Computed values

Within spin-polarised G₀W₀@HSE06, 1T-Li2MnO2 is found to have a HSE06+G0W0 offset of the lowest empty d level above the conduction band minimum of 1.29 eV.
Within spin-polarised G₀W₀@HSE06, monoclinic Ag3Ni2F7 (silver nickel fluoride) [Cm, No. 8] (start: HSE06) is found to have a HSE06+G0W0 offset of the lowest empty d level above the conduction band minimum of 2.51 eV.
tetragonal CrMoO4 (chromium molybdenum oxide) [I41md, No. 109] (start: HSE06) was studied in spin-polarised G₀W₀@HSE06, where its HSE06+G0W0 offset of the lowest empty d level above the conduction band minimum equals 0.00 eV.
Within spin-polarised G₀W₀@HSE06, orthorhombic chromium monoxide [Cmcm, No. 63] (start: HSE06) is found to have a HSE06+G0W0 offset of the lowest empty d level above the conduction band minimum of 0.42 eV.